Calculated properties

[HSE06 on r2SCAN geometries] low-density amorphous InGaZnO4 (5.24 g/cm³), O atom (bonded to 2 In and 2 Zn; 3.93 Å from the defect) at interstitial H (charge -1; as a hydroxyl; nearest metals In at 2.6 Å, Zn at 2.6 Å, Ga at 3.0 Å, Ga at 3.0 Å and Ga at 3.1 Å) (remark: such values missed their lab check; a learned potential made the glass; metals trap two of the electrons, and in HSE06 such forms are almost never as stable as charge +1): ¹⁷O quadrupole coupling constant (C_Q) = -1.43 MHz